DFT results

We ran LDA on a (010) film of MgZn2S3 (about 12 Å thick ({110} on the underlying cubic axes), with Te for the outermost S) and found that its ionization potential is 4.71 eV.